Simulation summary

Calculations on NiSi in Fm-3m with DFT (PBEsol) yield a density of states within about 0.2 eV of the Fermi level of 0.588 states/eV per atom and a mean Fermi velocity of 7.947 10⁵ m/s. With DFT (PBEsol), we obtain for PtGeSi in I-4m2 a density of states within about 0.2 eV of the Fermi level of 0.468 states/eV per atom and a mean Fermi velocity of 7.051 10⁵ m/s. Calculations on InTaO2 in R-3m (at 5 GPa) with DFT (PBEsol) yield a density of states within about 0.2 eV of the Fermi level of 0.364 states/eV per atom and a mean Fermi velocity of 6.762 10⁵ m/s. Measurements on CoFe (Pm-3m) at ambient pressure find an ordered moment of 2.9 μB (for Fe, ordered alloy, neutron diffraction and magnetometer). With DFT (PBEsol), we obtain for B2 CoFe (P = 12 GPa) a density of states within about 0.2 eV of the Fermi level of 0.751 states/eV per atom, a spin polarisation near the Fermi level of -64.38 % and a largest spin moment on one atom of 2.641 μB. With DFT (PBEsol), we obtain for NbMoO5 in Amm2 (biaxially strained by -2.4% in the (001) plane) a density of states within about 0.2 eV of the Fermi level of 0.297 states/eV per atom and a mean in-plane stress, positive in tension of -10.89 GPa. With DFT (PBEsol), we obtain for ZnZrH6 in R-3m (P = 5 GPa) (remark: doubtful) a density of states within about 0.2 eV of the Fermi level of 0.079 states/eV per atom. Calculations on CoZrP2 in P4/nmm (+1% uniaxial strain along [001]) with DFT (PBE) yield a density of states within about 0.2 eV of the Fermi level of 0.625 states/eV per atom, an energy relative to the unstrained cell of 0.859 meV/atom and a uniaxial stress, positive in tension of 2.101 GPa. With LDA (VWN), we obtain for HfS2 in P63/mmc (remark: doubtful) a density of states within about 0.2 eV of the Fermi level of 0.151 states/eV per atom.